Task: estimate the PBEsol+U+V (U and V by linear response) result for NbFeAgLiO5 in No. 5 (element: Fe).
Answer: band gap by PBEsol+U+V 2.32 eV